First-principles data

Formula & System & Method & Remark & Result \\
\hline
α-cristobalite SiO2(101) at a hydroxyl coverage of 4.9 nm⁻² (one OH per silanol Si) & reaction O-SiH3* + glycol → O-SiH2(OCH2CH2OH)* + H2 (co-reactant's ligand exchange; following O-H* + SiH3(NiPr2) → O-SiH3* + HNiPr2; the grafted Si is bonded to one O of the surface), simulation box cross-sectional area: 1.63 nm2 & transition-state theory on HSE06-D3(BJ)//r2SCAN+rVV10 with a ωB97M-V cluster correction & r2SCAN+rVV10 missed its lab check on barriers; a higher saddle may lie on the way & decadic logarithm of the unimolecular rate constant (s⁻¹) for reaction of the adsorbed complex at 300 °C -1.4; decadic logarithm of the unimolecular rate constant (s⁻¹) for reaction of the adsorbed complex at 400 °C 0.5 \\
adsorbate-free Cu(111) & reaction BH3 → BH2* + H* (dissociative adsorption), slab model with a 0.88 nm² lateral cell & transition-state theory on r2SCAN+rVV10 & this method missed its lab check on barriers & log k (base 10, s⁻¹) referenced to the adsorbed state, T = 100 °C 6.2; log k (base 10, s⁻¹) referenced to the adsorbed state, T = 200 °C 7.7; log k (base 10, s⁻¹) referenced to the adsorbed state, T = 300 °C 8.6; log k (base 10, s⁻¹) referenced to the adsorbed state, T = 400 °C 9.3 \\
(2×1)-reconstructed Si(100) carrying one F on every dimer atom & etch step (*Si)SiF3 + Br(g) → *Si• + SiBrF3(g) (Br• breaking the last Si-Si back bond; once the site has reacted with 2 F2), periodic surface cell, 1.18 nm² in area & transition-state theory on HSE06-D3(BJ)//r2SCAN+rVV10 with a CCSD(T) cluster correction & this method missed its lab check on barriers; a barrierless path may exist; its electronic state is in doubt; semilocal DFT tends to lower or remove radicals' barriers & common logarithm of the elementary-step rate constant in s⁻¹ at 25 °C, referenced to the adsorbed state 0.7; common logarithm of the elementary-step rate constant in s⁻¹ at 250 °C, referenced to the adsorbed state 5.6 \\
hydroxylated monoclinic HfO2(-111) with 2.3×10¹⁴ cm⁻² terminal and 2.3×10¹⁴ cm⁻² bridging OH groups & reaction O-H* + O-Ti(OiPr)3* → (O)2Ti(OiPr)2* + iPrOH (later ligand exchange; following O-H* + Ti(OiPr)4 → O-Ti(OiPr)3* + iPrOH; the grafted Ti is bonded to two O of the surface), slab model with a 1.31 nm² lateral cell & transition-state theory on ωB97M-V//r2SCAN+rVV10 & r2SCAN+rVV10 missed its lab check on barriers; a higher saddle may lie on the way; a lower path may exist; the products lie above the transition state & log10(k/s⁻¹) at 100 °C -7.5; log10(k/s⁻¹) at 200 °C -3.3; log10(k/s⁻¹) at 300 °C -0.5; log10(k/s⁻¹) at 400 °C 1.4 \\
hydroxylated cubic bixbyite Y2O3(111) with 3.1 bridging OH groups per nm² & reaction O-Y(MeCp)2* + H2O → O-Y(MeCp)(OH)* + MeCpH (co-reactant's ligand exchange; following O-H* + Y(MeCp)3 → O-Y(MeCp)2* + MeCpH; the grafted Y is bonded to one O and one OH of the surface), slab model with a 1.94 nm² lateral cell & transition-state theory on r2SCAN+rVV10 & this method missed its lab check on barriers; the barrier may be largely the molecule's release from another site; the products lie above the transition state & log k (base 10, s⁻¹) referenced to the adsorbed state, T = 400 °C 6.3 \\
amorphous Al2O3 surface with an F coverage of 7.2 nm⁻² & ligand transfer F* + AlCl3 → Cl* + AlFCl2, which hands Cl to a top Al atom (originally bonded to 2 O and 2 F), periodic surface cell, 1.11 nm² in area & transition-state theory on r2SCAN+rVV10 & this method missed its lab check on barriers; one patch of a glass that a learned potential made; the barrier may be largely the molecule's release from another site; the products lie above the transition state; the surface is metastable, as it has a lower form & common logarithm of the elementary-step rate constant in s⁻¹ at 150 °C, referenced to the adsorbed state 2.0; common logarithm of the elementary-step rate constant in s⁻¹ at 250 °C, referenced to the adsorbed state 3.9; common logarithm of the elementary-step rate constant in s⁻¹ at 350 °C, referenced to the adsorbed state 5.3 \\
bare RuO2(110) & etch step *OH + *OH → *O + H2O(g) (H2O forming from OH and a neighbouring OH; once the site has reacted with 2 HF), 1.18 nm² cell & transition-state theory on rev-vdW-DF2//r2SCAN+rVV10 & not checked against measurements; its electronic state is in doubt; r2SCAN+rVV10's magnetism here may be an artefact; the initial surface may have a lower form; the products lie above the transition state & log10(k/s⁻¹) for barrier crossing at 25 °C -17.8; log10(k/s⁻¹) for barrier crossing at 250 °C -4.3; log10(k/s⁻¹) for barrier crossing at 600 °C 3.0 \\
otherwise clean (110)-oriented AlSb surface & reaction AsH2C(CH3)3(g) + CH3* → AsHC(CH3)3* + CH4(g) (exchange with a surface group; the molecule's H atom bonds to the surface group's C atom, and the rest of the molecule stays on the surface) at a surface Al atom, neighbouring Sb site occupied by H, cell area 1.61 nm² & transition-state theory on HSE06-D3(BJ)//r2SCAN+rVV10 & not checked against measurements & log k (base 10, s⁻¹) referenced to the adsorbed state, T = 400 °C 3.2; log k (base 10, s⁻¹) referenced to the adsorbed state, T = 550 °C 4.9; log k (base 10, s⁻¹) referenced to the adsorbed state, T = 700 °C 6.1 \\
adsorbate-free Ni(111) & reaction N2H4 → NH2* + NH2* (dissociative adsorption), slab model with a 0.83 nm² lateral cell & transition-state theory on rev-vdW-DF2//r2SCAN+rVV10 & r2SCAN+rVV10 missed its lab check on barriers & log k (base 10, s⁻¹) referenced to the adsorbed state, T = 100 °C 7.6; log k (base 10, s⁻¹) referenced to the adsorbed state, T = 200 °C 8.8; log k (base 10, s⁻¹) referenced to the adsorbed state, T = 300 °C 9.6; log k (base 10, s⁻¹) referenced to the adsorbed state, T = 400 °C 10.1 \\
uncovered (110) surface of TiO2 in the rutile structure & ligand transfer O* + Hhfac → O-H* + hfac*, which hands hfac to a top Ti atom (originally bonded to 5 O), periodic surface cell, 1.15 nm² in area & transition-state theory on HSE06-D3(BJ)//r2SCAN+rVV10 & not checked against measurements; sensitive to the slab's thickness & common logarithm of the elementary-step rate constant in s⁻¹ at 150 °C, referenced to the adsorbed state 10.2; common logarithm of the elementary-step rate constant in s⁻¹ at 250 °C, referenced to the adsorbed state 10.7; common logarithm of the elementary-step rate constant in s⁻¹ at 350 °C, referenced to the adsorbed state 11.1 \\
(0001) surface of GaN with an F : top-Ga ratio of 3 : 4 & ligand transfer F* + SiHCl(CH3)2 → Cl* + SiHF(CH3)2, which hands Cl to a top Ga atom (originally bonded to 3 N and 3 F), periodic surface cell, 1.40 nm² in area & transition-state theory on rev-vdW-DF2//r2SCAN+rVV10 & r2SCAN+rVV10 missed its lab check on barriers; a barrierless path may exist; a higher saddle may lie on the way; the polar slab has an unscreened field; the products lie above the transition state & common logarithm of the elementary-step rate constant in s⁻¹ at 150 °C, referenced to the adsorbed state 6.1; common logarithm of the elementary-step rate constant in s⁻¹ at 250 °C, referenced to the adsorbed state 7.2; common logarithm of the elementary-step rate constant in s⁻¹ at 350 °C, referenced to the adsorbed state 8.0 \\
β-Si3N4(0001) terminated with 6.0 NH2 and 6.0 NH groups per nm² & reaction N-H* + Al(OiPr)3 → N-Al(OiPr)2* + iPrOH (first ligand exchange), simulation box cross-sectional area: 1.50 nm2 & transition-state theory on r2SCAN+rVV10 & this method missed its lab check on barriers; the products lie above the transition state & decadic logarithm of the unimolecular rate constant (s⁻¹) for reaction of the adsorbed complex at 100 °C -1.1; decadic logarithm of the unimolecular rate constant (s⁻¹) for reaction of the adsorbed complex at 200 °C 1.9; decadic logarithm of the unimolecular rate constant (s⁻¹) for reaction of the adsorbed complex at 300 °C 3.9; decadic logarithm of the unimolecular rate constant (s⁻¹) for reaction of the adsorbed complex at 400 °C 5.3 \\
otherwise clean (110)-oriented InAs surface & reaction H* + H* → H2(g) (recombinative desorption) at two top atoms that face each other across a trough (In-H and As-H), slab model with a 1.57 nm² lateral cell & transition-state theory on ωB97M-V//r2SCAN+rVV10 & r2SCAN+rVV10 missed its lab check on barriers & log10(k/s⁻¹) at 400 °C 5.9; log10(k/s⁻¹) at 550 °C 7.2; log10(k/s⁻¹) at 700 °C 8.1 \\
bare Ge(100), with buckled dimers (p(2×2)) & reaction H2O → OH* + H* (dissociative adsorption), 1.28 nm² cell & transition-state theory on rev-vdW-DF2//r2SCAN+rVV10 & r2SCAN+rVV10 missed its lab check on barriers & log k (base 10, s⁻¹) referenced to the adsorbed state, T = 300 °C 6.6; log k (base 10, s⁻¹) referenced to the adsorbed state, T = 400 °C 7.4 \\
hydroxylated bixbyite In2O3(111), with 3.4 bridging OH per nm² & reaction O-H* + InBr3 → O-InBr2* + HBr (first ligand exchange), 1.78 nm² cell & transition-state theory on r2SCAN+rVV10 & this method missed its lab check on barriers; the products lie above the transition state; the saddle may be that of another motion & log k (base 10, s⁻¹) referenced to the adsorbed state, T = 100 °C -12.1; log k (base 10, s⁻¹) referenced to the adsorbed state, T = 200 °C -6.6; log k (base 10, s⁻¹) referenced to the adsorbed state, T = 300 °C -2.9; log k (base 10, s⁻¹) referenced to the adsorbed state, T = 400 °C -0.4 \\
adsorbate-free Co(0001) & reaction NH3 → NH2* + H* (dissociative adsorption), slab model with a 0.84 nm² lateral cell & transition-state theory on r2SCAN+rVV10 & this method missed its lab check on barriers & log k (base 10, s⁻¹) referenced to the adsorbed state, T = 400 °C 5.7 \\